Computed values

r²SCAN+rVV10 gives an orthorhombic Sr5Sn2P6(010) slab [Pbam, #55] (Sr termination above P) a surface energy γ of 0.85 J m-2.
r²SCAN with HSE06 band edges predicts that interstitial As (As_i) in orthorhombic As2O5 has a (0/1+) level relative to the valence band maximum of 3.70 eV and a (0/1+) level's depth below the conduction band minimum of 0.07 eV.